DFT results

With r²SCAN, we obtain for NbWB2 (Amm2) an elastic constant (C44) of 241 GPa, an elastic constant (C55) of 200 GPa and an elastic constant (C66) of 260 GPa.
With r²SCAN, we obtain for rhombohedral SrCu₂Zn (R3̄m) an elastic constant (C11) of 126 GPa, an elastic constant (C12) of 56.5 GPa, an elastic constant (C13) of 20.7 GPa, an elastic constant (C33) of 85.4 GPa, an elastic constant (C44) of 12.2 GPa and an elastic constant (C14) of 2.1 GPa.
Calculations on cubic AuBiSb (P2₁3) with r²SCAN+rVV10 yield an elastic constant (C11) of 125 GPa, an elastic constant (C12) of 58.6 GPa and an elastic constant (C44) of 21.2 GPa.
Calculations on monoclinic La₆AgTe₅ (C2/m) with r²SCAN+rVV10 yield an elastic constant (C44) of 42.7 GPa, an elastic constant (C55) of 44.2 GPa, an elastic constant (C66) of 28.7 GPa, an elastic constant (C15) of -21.4 GPa, an elastic constant (C25) of 21.6 GPa and an elastic constant (C35) of 0.2 GPa.
With r²SCAN, we obtain for Sc2Mg5Zr (Amm2) an elastic constant (C44) of 62.3 GPa, an elastic constant (C55) of 16.9 GPa and an elastic constant (C66) of 62.8 GPa.
With r²SCAN, we obtain for Zr3Ni4Si4 (Immm) an elastic constant (C11) of 323 GPa, an elastic constant (C12) of 122 GPa, an elastic constant (C13) of 105 GPa, an elastic constant (C22) of 310 GPa, an elastic constant (C23) of 92.7 GPa and an elastic constant (C33) of 355 GPa.
Calculations on cubic LaV₂Al₂₀ (Fd3̄m) with r²SCAN yield an elastic constant (C11) of 180 GPa, an elastic constant (C12) of 57.3 GPa and an elastic constant (C44) of 71.7 GPa.
Calculations on monoclinic tetraphosphorus hexasulfide (P2₁/m) with r²SCAN+rVV10 yield an elastic constant (C44) of 6.1 GPa, an elastic constant (C55) of 7.1 GPa, an elastic constant (C66) of 8.9 GPa, an elastic constant (C15) of 0.9 GPa, an elastic constant (C25) of 2.9 GPa and an elastic constant (C35) of -1.2 GPa.
With r²SCAN, we obtain for BeSnP2 (I-42d) an elastic constant (C11) of 133 GPa, an elastic constant (C12) of 53.4 GPa, an elastic constant (C13) of 51.4 GPa, an elastic constant (C33) of 133 GPa, an elastic constant (C44) of 67.3 GPa and an elastic constant (C66) of 69.4 GPa.
With r²SCAN, we obtain for triclinic Ag₈Te₃Se (P1) an elastic constant (C45) of -1.8 GPa, an elastic constant (C46) of 0.1 GPa and an elastic constant (C56) of 0.4 GPa.
With r²SCAN, we obtain for orthorhombic MgAgZn (Imma) an elastic constant (C11) of 141 GPa, an elastic constant (C12) of 39.0 GPa, an elastic constant (C13) of 56.6 GPa, an elastic constant (C22) of 167 GPa, an elastic constant (C23) of 53.8 GPa and an elastic constant (C33) of 133 GPa.
Calculations on monoclinic RuRh₃Pt₄ (C2/m) with r²SCAN yield an elastic constant (C11) of 478 GPa, an elastic constant (C12) of 193 GPa, an elastic constant (C13) of 183 GPa, an elastic constant (C22) of 446 GPa, an elastic constant (C23) of 213 GPa and an elastic constant (C33) of 452 GPa.
With r²SCAN, we obtain for orthorhombic LiRhSnO₄ (Imma) an elastic constant (C11) of 193 GPa, an elastic constant (C12) of 59.6 GPa, an elastic constant (C13) of 85.8 GPa, an elastic constant (C22) of 227 GPa, an elastic constant (C23) of 82.3 GPa and an elastic constant (C33) of 183 GPa.
With r²SCAN, we obtain for monoclinic Ba₂Gd(BO₃)₂Cl (P2₁/m) an elastic constant (C11) of 172 GPa, an elastic constant (C12) of 43.8 GPa, an elastic constant (C13) of 55.3 GPa, an elastic constant (C22) of 147 GPa, an elastic constant (C23) of 56.7 GPa and an elastic constant (C33) of 83.0 GPa.
Calculations on tetragonal CaNi₂GeP (I4mm) with r²SCAN yield an elastic constant (C11) of 211 GPa, an elastic constant (C12) of 46.3 GPa, an elastic constant (C13) of 72.7 GPa, an elastic constant (C33) of 166 GPa, an elastic constant (C44) of 71.0 GPa and an elastic constant (C66) of 39.9 GPa.
With r²SCAN, we obtain for orthorhombic Ba₂NbWN₅ (Cmc2₁) an elastic constant (C44) of 46.2 GPa, an elastic constant (C55) of 35.7 GPa and an elastic constant (C66) of 46.4 GPa.
With r²SCAN, we obtain for monoclinic Zr₂NbSe₄ (C2/m) an elastic constant (C11) of 131 GPa, an elastic constant (C12) of 49.9 GPa, an elastic constant (C13) of 57.7 GPa, an elastic constant (C22) of 123 GPa, an elastic constant (C23) of 51.2 GPa and an elastic constant (C33) of 136 GPa.
With r²SCAN+rVV10, we obtain for monoclinic NiMnFeS₃ (P2₁/m) an elastic constant (C46) of 16.3 GPa.
With r²SCAN, we obtain for tetragonal Sc₄MgPt₅ (P4/mmm) an elastic constant (C11) of 180 GPa, an elastic constant (C12) of 133 GPa, an elastic constant (C13) of 123 GPa, an elastic constant (C33) of 191 GPa, an elastic constant (C44) of 56.8 GPa and an elastic constant (C66) of 63.1 GPa.
With r²SCAN, we obtain for La3Sn4 (Cmcm) an elastic constant (C11) of 89.0 GPa, an elastic constant (C12) of 39.3 GPa, an elastic constant (C13) of 39.9 GPa, an elastic constant (C22) of 106 GPa, an elastic constant (C23) of 32.3 GPa and an elastic constant (C33) of 93.3 GPa.
With r²SCAN+U+rVV10, we obtain for triclinic InCrSbF₆ (P1) an elastic constant (C44) of 12.5 GPa, an elastic constant (C55) of 11.8 GPa, an elastic constant (C66) of 9.0 GPa, an elastic constant (C14) of -2.1 GPa, an elastic constant (C15) of 0.2 GPa and an elastic constant (C16) of -0.2 GPa.
With r²SCAN+U+rVV10, we obtain for monoclinic V₂WBr₁₂ (C2/m) an elastic constant (C11) of 38.8 GPa, an elastic constant (C12) of 11.8 GPa, an elastic constant (C13) of 6.6 GPa, an elastic constant (C22) of 41.1 GPa, an elastic constant (C23) of 5.8 GPa and an elastic constant (C33) of 29.1 GPa.
With r²SCAN, we obtain for α-triphosphorus pentanitride (C2/c) an elastic constant (C11) of 312 GPa, an elastic constant (C12) of 107 GPa, an elastic constant (C13) of 88.8 GPa, an elastic constant (C22) of 214 GPa, an elastic constant (C23) of 126 GPa and an elastic constant (C33) of 238 GPa.
With r²SCAN, we obtain for monoclinic Sr₃Au₂In₄ (C2/m) an elastic constant (C46) of -3.3 GPa.